Q: What does DFT (r2SCAN) give for monoclinic SrZrGeO5 (C2/c)?
A: The atomic volume is 14.1 A^3/atom.

Task: estimate the hybrid DFT (HSE06) result for tetragonal Li4NH (I41/a).
Answer: calculated minimum direct energy gap 3.44 eV, density ρ 1.25 g/cm3 and E_compound − E_competing phases -4 meV atom⁻¹

Task: estimate the B3LYP result for monoclinic Cu2CdGeTeSe3 (Cm).
Answer: net spin moment 0.00 Bohr magnetons per atom

Task: estimate the hybrid DFT (HSE06) result for tetragonal AgIn2AsTe2 (I-4m2).
Answer: minimum vertical separation between the two lowest conduction bands near the CBM (HSE06, up to 5 eV) 1.48 eV

Task: estimate the r2SCAN+U result for rhombohedral Ni5O8 (R-3m).
Answer: ΔH_f -0.90 eV per atom

Q: What does DFT (r2SCAN) give for an orthorhombic CaOs2Al10(010) slab (Cmcm)?
A: The surface energy is 1.47 J/m^2.

Task: estimate the linear response in r2SCAN result for tetragonal RhCu4 (I4/m).
Answer: r2SCAN electron-phonon coupling constant λ including any spin-orbit correction 0.11

Q: What does DFT (r2SCAN) give for a cubic Cs2AgAlCl6(210) slab (Fm-3m)?
A: The surface energy is 0.20 J/m^2.

Task: estimate the DFT (r2SCAN) result for an orthorhombic Fe3Zn10(111) slab (Fmm2).
Answer: surface energy 1.26 J/m^2

Q: What does DFT (r2SCAN) give for Ca2Cu3Si5 (Ibam)?
A: The ΔH_f is -0.35 eV per atom.

Q: What does DFT (r2SCAN) give for a monoclinic HfZr4N(20-1) slab (C2/c)?
A: The work function φ is 4.26 eV.

Task: estimate the r2SCAN+rVV10, for the best-conducting or the mean polarisation result for monoclinic ordered YTe0.2Se0.8 (C2/m) (wavelength: 633, thickness: 10) (remark: above a zero of ε1 at 2.63 eV that is too damped to count).
Answer: lowest plasmon energy for the electric field along the most conductive direction or averaged over directions 16.76 eV

Q: What does r2SCAN+rVV10 give for rhombohedral ordered Hg0.8Zn0.2Se (R3m)?
A: The atomic volume is 27.6 A^3/atom.

Task: estimate the AMSET without the carriers' screening of phonons (r2SCAN's bands fitted to HSE06's, with spin-orbit coupling) result for orthorhombic Lu2SeS2 (Immm).
Answer: Fröhlich scattering fraction for holes in the impurity-free crystal at 600 K 98 %, ratio of the maximum p-type power factor along the best axis to the worst-axis power factor at the same carrier concentration (AMSET, 600 K) 3.6, peak thermoelectric power factor (PF) for holes along the most favorable axis calculated with AMSET at 600 K 11.0 μW/(cm K²), p-type conductivity at p = 10¹⁹ cm⁻³ and 600 K (AMSET) 13 S/cm and hole mobility at p = 10¹⁹ cm⁻³ and 600 K (AMSET) 8 cm² V⁻¹ s⁻¹

Q: What does DFT (r2SCAN) give for tetragonal ordered Mg0.4Hg0.2Zn0.4Se (I-4m2)?
A: The net spin moment is 0.00 Bohr magnetons per atom.

Q: What does the Bethe-Salpeter equation for an X-ray absorption spectrum (on r2SCAN's bands) give for hexagonal LiTaO2 (P63/mmc)?
A: The BSE absorption cross-section at the first O K-edge peak is 2.57 Mb.

Task: estimate the DFT (r2SCAN) result for cubic Er4Pd7Ga6 (Im-3m).
Answer: density ρ 10.10 g/cm3, E_compound − E_competing phases 1 meV atom⁻¹ and total DOS at the Fermi energy 0.47 per eV per atom

Task: estimate the the Bethe-Salpeter equation (on r2SCAN's bands) result for cubic Ba2InTaO6 (Fm-3m).
Answer: Bethe-Salpeter binding energy E_b of the first singlet exciton 1.116 eV, singlet–triplet energy gap ΔE_ST 251.0 meV, first bright exciton's oscillator strength in its most strongly absorbed polarisation 4.4 per nm³, total oscillator strength per unit volume of the lowest-energy bright exciton 4.376 per nm³, energy difference ΔE between the first non-dark singlet state and the lowest singlet state 452 meV and energy separation from S_1 to the first bright excitonic state 452 meV

Q: What does DFT (r2SCAN) give for a monoclinic NbW4(310) slab (C2/m)?
A: The surface energy is 3.51 J/m^2.

Task: estimate the hybrid DFT (HSE06) result for thorutite (ThTi2O6).
Answer: calculated minimum direct energy gap 4.94 eV

Q: What does r2SCAN+rVV10 give for monoclinic Pb2YSbO6 (C2/c)?
A: The ΔH_f is -2.13 eV per atom.

Q: What does DFT (r2SCAN) give for rhombohedral BaSn2P2 (R-3m)?
A: The atomic volume is 27.9 A^3/atom.

Q: What does hybrid DFT (HSE06) give for cristobalite-type BPO4 (I-4)?
A: The calculated E_gap is 9.48 eV.

Task: estimate the DFT (r2SCAN) result for rhombohedral PaSc3Ru3 (R3m).
Answer: lowest zone-centre optical mode frequency 73 cm-1 and maximum phonon frequency ω_max at the Gamma point (no NAC) 242 cm-1